crystal	space group	system	functional	remark	result
La2CoGe2	C2/m	neutral La vacancy (11-fold site), 30-atom cell	HSE06 hybrid DFT	-	density of states within about 0.4 eV of the Fermi energy 0.529 states/eV per atom
Fe8Ni2InGa3	Pm	-	PET-OMat-S (machine-learned potential)	-	K_0 137 GPa
H3Pu	P63/mmc, #194	Hf_Pu center, 1 out of 6	PBEsol+SOC	not the ground state	density of states within about 0.4 eV of the Fermi energy 0.969 states/eV per atom; net magnetic moment of the simulation cell (spin only) 22.95 μB; maximum atom-resolved spin moment 4.519 μB; maximum absolute site-resolved orbital moment m_orb 2.599 μB
AgScYZn	F-43m, #216	-	DFT (PBEsol)	-	mean atomic volume 20.7 Å3/atom
O4TiV	Pmc21, #26	-	r2SCAN meta-GGA	-	enthalpy of formation -2.95 eV per atom
BaSi3Sr	Amm2, #38	-	r2SCAN meta-GGA	-	mean atomic volume 26.2 Å3/atom
Ba2O6RuTi	P4/mmm, #123	Ti_Ba⁰ center, 30 atoms per supercell	r2SCAN meta-GGA	-	mean radial displacement of the defect's first coordination shell (positive outward) -0.100 Å; largest displacement of a host atom 0.317 Å
CTa	I4/mmm, #139	N_C center, 1-in-16 doping, with -1.6% equibiaxial strain parallel to (001)	PET-OMAD-S (machine-learned potential)	-	substitutional energy -1.22 eV